compound & case & functional & remark & result \\
\hline
symmetric Σ5 [001] tilt grain boundary on the (210) plane of CsCl-type NiAl containing W in place of Al & GB solute coverage = 1.36 atoms nm⁻² & r2SCAN & - & minimum W–Ni separation 2.50 Å; minimum W–Al separation 2.81 Å; net Bader charge of the W solute atom -0.12 e; extra boundary-normal displacement of the grains compared with the clean boundary (positive = expansion) -0.01 Å \\
baddeleyite-type HfO$_{2}$ & C–vacancy complex ($\mathrm{C_{O}}$–$\mathrm{v_{O}}$), 4-fold Hf-coordinated O site (mean distance 2.20 Å) and 3-fold Hf-coordinated O site (mean distance 2.08 Å), total magnetic moment 0 μB for q = +2 and 1 μB for q = +1, metastable configuration for q = +1 & DD-r2SCAN + one-dimensional multiphonon theory with HSE06 coupling & it has rearranged away from the named sites; one charge is never the lowest (negative U); one vibration describes it poorly; from an extrapolated curve; near or past the s-wave limit, so it only shows fast capture; such values missed their lab check badly, and real capture can be far faster & direct nonradiative multiphonon electron capture cross section at T = 300 K, initial charge state +2 3e-14 cm² \\